Calculated properties

crystal	space group	system	method	remark	result
zinc-blende GaAs	F-43m	Si on Ga's site next to a vacancy of As, in its lowest form at each charge	DD-r2SCAN	the pair may not be bound	lowest principal value of the elastic dipole (positive if it expands the crystal) (charge +2, Fermi level at the valence band top) 1.6 eV; middle principal value of the elastic dipole (positive if it expands the crystal) (charge +2, Fermi level at the valence band top) 1.6 eV; highest principal value of the elastic dipole (positive if it expands the crystal) (charge +2, Fermi level at the valence band top) 2.5 eV
SiH2(NHtBu)2 adsorbed on bare bixbyite In2O3(111)	-	coverage 0.56 per nm², reacted: split into SiC8H21N2 (on In and O) and H (on O), 1 Si-H and 1 N-H bonds opened and 1 N-H bond formed	RPBE-D3//r2SCAN+rVV10	not checked against measurements; electrons probably enter the slab's conduction band, so it's sensitive to the cell and method; other products may be lower	reactive adsorption energy from the gas (negative if exothermic) -3.77 eV
hydroxylated m-HfO2(-111) surface (OH coverage: 2.3 nm⁻² terminal, 2.3 nm⁻² bridging)	-	band of the bend of OH bonded to two Hf (the highest in wavenumber of 4 such; one mode per cell) at the reacting site after the step O-H* + RuCp2 → O-Ru(C5H5)* + CpH, supercell cross-section 1.3 nm²	GGA-PBEsol	such values missed their lab check in r2SCAN+rVV10; the product may have lower forms	harmonic wavenumber 1122 cm-1
amorphous In-Ga-Zn oxide (In:Ga:Zn = 2:3:1)	-	Zn atom (with a share of the trapped electrons; neighbours O at 1.97, 2.00 and 2.10 Å; nearest metal In at 2.54 Å; 1.42 Å from the defect) at an O vacancy (charge 0; the missing O was bonded to 2 In, 1 Ga and 1 Zn; nearest metals Zn at 1.4 Å, In at 1.8 Å, In at 2.3 Å, Ga at 2.7 Å and Ga at 3.8 Å)	r²SCAN	such values missed their lab check; a learned potential made the glass; the sign means little, as η is near 1	quadrupole coupling C_Q of ⁶⁷Zn -17.3 MHz; field-gradient asymmetry η 0.97
4H-SiC	P63mc	Mn on Si's site, 4H polytype, quasi-cubic (k) Si site, charge -1, 4 unpaired electrons, no free-carrier scattering, 1e20 defects/cm³, averaged over directions	PBEsol (partly with r2SCAN force constants) + T-matrix and Boltzmann transport	the same calculation in r2SCAN missed its lab check on dopants that give free carriers; the defect's scattering is probably a little low; leaves out scattering by the defect's spin or reorientation; rough, as its electronic state depends on the k-points; rough, as an atom is too loosely held to be harmonic; sensitive to a small gap between the defect's levels	reduction of the lattice thermal conductivity at 300 K 80 %; added thermal resistivity at 300 K 9.5 m K/kW
HfSi2	Cmcm	free-standing [001] NW (diameter 1.54 nm), 42-atom Hf14Si28 repeat unit	r²SCAN	partly reconstructed from the ideal cut	mean change in bond length on relaxing from the ideal cut 0.0 %; largest distance between nuclei across the wire 14.5 Å
N vacancy near the amorphous Al2O3/amorphous Si3N4 interface	-	1.2 Å into the amorphous Si3N4 from interface 2, site bonded to 3 Si, EF at the VBM of amorphous Si3N4, vs. N2 molecules	r²SCAN	one site in one model; not checked against measurements	formation energy (charge -1) 6.49 eV
(100) surface of HfF4	-	reaction Hf(OiPr)4* → Hf vacancy + Hf(OiPr)4(g) at a top Hf atom (originally bonded to 6 F), 1.52 nm^2 surface supercell	ωB97M-V//r2SCAN+rVV10	not checked against measurements; a state may be metastable	desorption energy of the etch product 4.45 eV
amorphous InGaZnO4 quenched at 3 K/ps	-	nearest metal to an H on metal at an O vacancy holding one H (charge -1; with two electrons trapped on metals)	r²SCAN	such values missed their lab check; a learned potential made the glass; most sites may ionize in a larger cell; some sites include a lasting rearrangement of the glass; most sites are probably less stable than at charge +1	size of the quadrupole coupling C_Q of ⁷¹Ga (mean over 7 sites where that is Ga) 22.8 MHz; size of the quadrupole coupling C_Q of ⁷¹Ga (lowest of 7 sites where that is Ga) 12.2 MHz; size of the quadrupole coupling C_Q of ⁷¹Ga (highest of 7 sites where that is Ga) 31.0 MHz; scatter (1σ) of the size of the quadrupole coupling C_Q of ⁷¹Ga (over 7 sites where that is Ga) 6.5 MHz
In-Ga-Zn oxide (amorphous, 3:2:1 metal atomic ratio)	-	O atom (bonded to 4 In; 3.95 Å from the defect) at an O vacancy holding one H (charge +1; as H on metal; the missing O was bonded to 4 In; nearest metals In at 2.0 Å, In at 2.2 Å, In at 2.2 Å, In at 2.3 Å and Ga at 3.3 Å)	HSE06 on r2SCAN geometries	such values missed their lab check; a learned potential made the glass	quadrupole coupling C_Q of ¹⁷O 2.98 MHz
monoclinic O2Zr	P21/c	nearest-neighbor Ga(Zr)–Nb(Zr) pair, charge +1, spin 1/2, about C1 symmetry, nucleus: Zr with 7 O at 2.04 to 2.27 Å, 2.27 Å from the atom with the most spin	PBEsol on HSE06 geometries	a lower, rearranged state exists	quadrupole coupling eQVzz/h of ⁹¹Zr -31.5 MHz; net spin on the atom (in its Voronoi cell) -0.012 electrons
sinoite (N2OSi2)	-	nearest-neighbor N(O)–V(O) pair, energetically preferred configuration in each charge state	DD-r2SCAN	not checked against measurements	lowest principal value of the elastic dipole (positive if it expands the crystal) (charge +1, Fermi level at the valence band top) 5.2 eV; middle principal value of the elastic dipole (positive if it expands the crystal) (charge +1, Fermi level at the valence band top) 7.4 eV; highest principal value of the elastic dipole (positive if it expands the crystal) (charge +1, Fermi level at the valence band top) 9.2 eV
freestanding (11-20)-oriented film of wurtzite GaN (P63mc, 10 cation layers thick)	-	3 H2O adsorbed on each surface per 29 Å² cell	r2SCAN+rVV10	not checked against measurements	change from the bulk in the spacing between cation layers 1 and 2 (counted from the surface, mean of both faces) 53.5 %; change from the bulk in the spacing between cation layers 2 and 3 (counted from the surface, mean of both faces) 1.6 %; change from the bulk in the spacing between cation layers 3 and 4 (counted from the surface, mean of both faces) -1.0 %; change from the bulk in the spacing between cation layers 4 and 5 (counted from the surface, mean of both faces) 0.3 %; change from the bulk in the spacing between cation layers 5 and 6 (counted from the surface, mean of both faces) -0.5 %
CH3CH2OH adsorbed on Rh(111) precovered with 3.0 CH2CHCH2 per nm²	-	1.01 nm² cell	rev-vdW-DF2	-	longest C-H bond length within the adsorbate 1.11 Å; C-C bond length within the adsorbate 1.52 Å; C-O bond length within the adsorbate 1.43 Å; O-H bond length within the adsorbate 0.99 Å
Al3Ni2	P-3m1	Sn diffusion via vacancies, on the Al sublattice, in a pair with one Al vacancy	r²SCAN	not checked against measurements; an upper bound; activation energies built on it missed their lab check	migration barrier (within the (001) plane) 1.22 eV; upper bound on the migration barrier (in all three dimensions) 1.71 eV; top of the highest hop in which the guest moves (above the lowest guest-vacancy pair) 0.84 eV
SZn	F-43m	Ag_i at the 30° Zn-core Shockley partial, Burgers vector 1/6⟨112⟩, line along ⟨110⟩, glide plane (111), core structure: glide set, unreconstructed, one defect per 15.2 Å of line	r²SCAN	not checked against measurements	transition level above the bulk valence band (+1/-1, in the bulk) 2.66 eV
gaseous CHClBr	-	name: bromochloromethyl radical	G0W0@ωB97X-D3(BJ)//ωB97X-D3(BJ)	not checked against measurements	binding energy of occupied level 7 (counted from the highest, with levels of like energy grouped) 15.2 eV; binding energy of occupied level 8 (counted from the highest, with levels of like energy grouped) 16.3 eV; binding energy of occupied level 9 (counted from the highest, with levels of like energy grouped) 20.2 eV; binding energy of occupied level 10 (counted from the highest, with levels of like energy grouped) 21.0 eV; binding energy of occupied level 11 (counted from the highest, with levels of like energy grouped) 25.3 eV; binding energy of occupied level 12 (counted from the highest, with levels of like energy grouped) 27.7 eV
amorphous In-Ga-Zn oxide (In:Ga:Zn = 1:3:2)	-	O atom (bonded to 2 Ga and 2 Zn at 1.86 to 2.18 Å), defect-free, quenched sample 6	LAK on r2SCAN geometries	such values missed their lab check; a learned potential made the glass	quadrupole coupling C_Q of ¹⁷O -2.70 MHz
GaF3(01-12) (6-fold coordinated site)	-	reaction Ga(HCOO)* + 2 F* → Ga vacancy + GaF2(HCOO)(g) at a top Ga atom (originally bonded to 6 F), 2.01 nm^2 surface supercell	RPBE//r2SCAN+rVV10	not checked against measurements; a state may be metastable	desorption energy of the etch product 2.24 eV
ordered Hf0.5Zr0.5O2	Pc	Sr(Hf), polar orthorhombic phase, Hf and Zr in alternate (001) planes, charge -1, spin 1/2, about C1 symmetry, nucleus: O with 2 Hf at 2.04 to 2.14 Å and 1 Zr at 2.16 Å, 4.56 Å from the atom with the most spin	PBEsol on HSE06 geometries	this charge is never the stable one	isotropic ¹⁷O hyperfine coupling a -2.13 MHz; axial ¹⁷O hyperfine coupling b (A∥ = a + 2b) -5.29 MHz; quadrupole coupling eQVzz/h of ¹⁷O 1.11 MHz; net spin on the atom (in its Voronoi cell) 0.033 electrons
La/V co-substituted Pca2₁ HfO2 (La on 3.12% of cation sites, V on 3.12% of cation sites)	-	zero stress, single Hf30LaVO64 SQS, homogeneous polarization switching via Pbcm, O ions crossing the cation planes	LDA	not checked against measurements	switching barrier 142.3 meV per formula unit; energy of the reversed state relative to the start, with the dopants left in place -1.9 meV per formula unit; spontaneous polarization (half the charge switched along c) 70.1 μC/cm²
chlorine incorporated in place of oxygen in an amorphous oxide of In, Ga and Zn in the atomic ratio 3:1:1	-	site: O, original neighbors: Zn 1.96 Å, Zn 2.06 Å, In 2.08 Å, Zn 2.14 Å	DD-PBE0	a learned potential made the glass; not checked against measurements; one site in one model	Fermi level, counted upwards from the conduction band minimum, at which the ion takes two electrons and parts into a neutral O vacancy and a distant ion (charge +1) 0.47 eV
θ-Al2O3	C2/m	nearest-neighbor Hf(Al)–H(i) pair, charge 0, Cs symmetry, local vibrational mode: the 2nd highest of 3	r²SCAN	-	share of the mode's kinetic energy (on the defect's H) 0.95; share of the mode's kinetic energy (on an O 2.18 Å from the defect's H) 0.03
aqueous-phase attack of the HF2⁻ ion that cleaves the Si–N bond of Si(NHSiH3)2(NH2)-NHSiH3 (a cluster representing silicon nitride)	-	associative attack at 1 molar etchant, with 3 more water molecules included explicitly	ωB97M-V/SMD//B3LYP-D4	this method missed its lab check	electronic energy of the third intermediate relative to the separated reactants (adduct) -39.2 kJ/mol
gas-phase protolysis Ru(MeCp)2 + N2H4 → Ru(NH2NH)(MeCp) + MeCpH	-	MeCpH: 1-methylcyclopentadiene	transition-state theory with Eckart tunneling on ωB97M-V//ωB97X-D3(BJ)	this method missed its lab check on rates; part of the path wasn't followed, so the barrier may be higher	log10 of the reaction probability per collision (100 °C, high-pressure limit) -33.8; log10 of the reaction probability per collision (200 °C, high-pressure limit) -27.8; log10 of the reaction probability per collision (300 °C, high-pressure limit) -23.9; log10 of the reaction probability per collision (400 °C, high-pressure limit) -21.1
wurtzite BeO	P63mc	Au(i)	HSE	-	distance from the Au atom to its nearest neighbour, O (charge +4) 1.95 Å; distance from the Au atom to its nearest neighbour, O (charge +3) 1.87 Å; distance from the Au atom to its nearest neighbour, O (charge +2) 1.92 Å; distance from the Au atom to its nearest neighbour, O (charge +1) 1.88 Å; distance from the Au atom to its nearest neighbour, O (charge 0) 2.05 Å; distance from the Au atom to its nearest neighbour, Be (charge -1) 2.04 Å
polar orthorhombic (Pca21) ZrO2 with Si on 3.12% of the cation sites and Ce on 3.12% of the cation sites	-	stress-free, one quasi-random Zr30SiCeO64 cell, single domain, axis 1 the long one and 3 along the polarization as counted from fluorite	r2SCAN+rVV10	not checked against measurements	elastic constant C11 309 GPa; elastic constant C22 338 GPa; elastic constant C33 364 GPa; elastic constant C23 111 GPa; elastic constant C13 90 GPa; elastic constant C12 102 GPa
uncovered (111) face of iridium	-	band of the twist of NH2 bonded to two Ir (the higher in wavenumber of 2 such; one mode per cell) at the reacting site after the step N2H4 → NH2* + NH2* (N2H4 dissociates at its N-N bond), supercell cross-section 1.0 nm²	r2SCAN+rVV10	such values missed their lab check in r2SCAN+rVV10; the product may have lower forms	harmonic wavenumber 817 cm-1; harmonic wavenumber with D in place of H 580 cm-1
initially bare Ru(10-10), after adsorbing 2.2 H per nm²	-	0.92 nm² cell	r2SCAN+rVV10	its electronic state is in doubt; r2SCAN+rVV10's magnetism here may be an artefact	mean Bader charge before the modification (surface Ru bonded to 1 H of the added atoms) -0.04 e; mean Bader charge after the modification (surface Ru bonded to 1 H of the added atoms) 0.06 e; mean length of the intact back bonds to Ru before the modification (surface Ru bonded to 1 H of the added atoms) 2.627 Å; mean length of the intact back bonds to Ru after the modification (surface Ru bonded to 1 H of the added atoms) 2.638 Å
HfN	Fm-3m	Sc impurity, rich limits from the elemental reference phases or the onset of spontaneous vacancy formation, neglecting secondary compound phases	PBEsol on r2SCAN geometries	the same calculation in r2SCAN missed its lab check	equilibrium activation energy of diffusion by Hf vacancies, from its most stable site (Hf-rich) 6.72 eV; equilibrium activation energy of diffusion by Hf vacancies, from its most stable site (N-rich) 4.82 eV
first transition state in the aqueous cleavage of the Si-O bond of Si-OH at a corner of the cage Si4O6, whose other corners bear H (a cluster model of SiO2) by HF2⁻	-	3 further explicit waters, etchant at 1 mol/L, associative path; at this point: Si-F forms	B3LYP-D4/C-PCM	-	Si-O distance (bond to the leaving group) 1.620 Å; magnitude of the imaginary frequency 149 cm-1; Si-F distance (forming bond) 2.283 Å; angle between the forming bond and the bond to the leaving group 78 degrees
clean α-quartz SiO2(0001), its surface capped by siloxane (Si-O-Si) bridges	-	band of the antisymmetric C-H stretch of CH3 bonded to Si (6 modes per cell) at the reacting site after the step SiMe3(NMe2) → SiMe3* + NMe2*, supercell cross-section 1.4 nm²	GGA-PBEsol	such values missed their lab check in r2SCAN+rVV10; the product may have lower forms	harmonic wavenumber (intensity-weighted mean) 3044 cm-1